Computed values

crystal; symmetry; theory; shear modulus [GPa]; Young's modulus [GPa]
LuHf2IrGeAs; Pmmn; r2SCAN; 66; 169